DFT results

Y2Ni4ZnAs3 (C222, orthorhombic), substitutional Cu impurity at the Ni site (Cu_Ni) (site 2 of 3), sublattice concentration 1/12 / DFT (PBEsol) / density of states within about 0.4 eV of the Fermi energy: 0.503 states/eV per atom
TiWAl6 (C2/m), neutral N interstitial, 24-atom cell / LAK / density of states within about 0.4 eV of the Fermi energy: 0.286 states/eV per atom
Cu2GeS3 (Imm2, orthorhombic), substitutional Bi impurity at the Ge site (Bi_Ge), sublattice concentration 1/5 / DFT (PBEsol) / density of states within about 0.4 eV of the Fermi energy: 0.279 states/eV per atom
Zr3TiN (R-3m, rhombohedral) / HSE06 hybrid DFT / density of states within about 0.4 eV of the Fermi energy: 0.733 states/eV per atom
ThOs2 (Fd-3m, cubic), substitutional Fe impurity at the Os site (Fe_Os), sublattice concentration 1/16 / MS0 / density of states within about 0.4 eV of the Fermi energy: 0.964 states/eV per atom / spin polarisation of the electronic states near the Fermi level: -1.15 % / net μ_spin per cell: 2.229 μ_B / maximum spin magnetic moment on a single atom: 2.485 μ_B
Ba4Mg3Ag (P4/mmm, tetragonal) / TM / density of states within about 0.4 eV of the Fermi energy: 1.003 states/eV per atom
Y3Sc3RhPb2 (P-62m, hexagonal) / r2SCAN meta-GGA (remark: doubtful: the average over energy may be far from the value at the Fermi level itself, and can even change the other way) / density of states within about 0.4 eV of the Fermi energy: 1.012 states/eV per atom
Heusler MnCo2Si (Fm-3m, cubic), substitutional Ca impurity at the Mn site (Ca_Mn), sublattice concentration 1/8 / r2SCAN meta-GGA / density of states within about 0.4 eV of the Fermi energy: 0.324 states/eV per atom / spin polarisation of the electronic states near the Fermi level: 79.49 % / net μ_spin per cell: 35 μ_B / maximum spin magnetic moment on a single atom: 3.230 μ_B
HfTa2NbC4 (Pmm2) / TASK / density of states within about 0.4 eV of the Fermi energy: 0.289 states/eV per atom
Mo8Ru (I4/mmm), neutral Ru-on-Mo antisite (next to 8 Mo), 27-atom cell / optB88-vdW / density of states within about 0.4 eV of the Fermi energy: 0.945 states/eV per atom
ScPd5Te (P4/mmm, tetragonal) / HSEsol / density of states within about 0.4 eV of the Fermi energy: 0.242 states/eV per atom
Nb2WVS8 (Pmm2, orthorhombic), neutral antisite vanadium on the Nb sublattice (site 2 of 2), periodic cell with 24 atoms / r2SCAN+D3(BJ) (remark: doubtful: the cells may be in different spin or electronic states, so their differences needn't come from the stated change) / density of states within about 0.4 eV of the Fermi energy: 0.313 states/eV per atom / net μ_spin per cell: 4.907 μ_B